DFT results

the (11-20) BaAg2 surface (space group #191) (12.0 Å thick) was studied in r²SCAN, where its average nearest-neighbor distance ⟨dNN⟩ equals 3.013 Å, its extent of the slab's atomic coordinates along the surface normal equals 9.639 Å and its closest atom–atom distance equals 2.775 Å.

A (100) film of Pd4Au5 (about 8 Å thick ({110} on the underlying cubic axes), with Zn for the outermost Au) was studied in GGA-PBEsol, where its average nearest-neighbor distance ⟨dNN⟩ equals 2.695 Å, its thickness between the outermost atoms equals 6.904 Å and its nearest-neighbour distance from a substitution site to the rest of the slab equals 2.663 Å.

Within r²SCAN, the (1 0 0) FeTi2Si2 surface (space group #127) (6.0 Å thick) (remark: doubtful) is found to have an average nearest-neighbor distance ⟨dNN⟩ of 2.462 Å, an extent of the slab's atomic coordinates along the surface normal of 5.129 Å and a closest atom–atom distance of 2.399 Å.

Within r²SCAN, the (1 1 0) RuIr3 surface (space group #123) (5.7 Å thick) is found to have an average nearest-neighbor distance ⟨dNN⟩ of 2.627 Å, an extent of the slab's atomic coordinates along the surface normal of 3.669 Å and a closest atom–atom distance of 2.600 Å.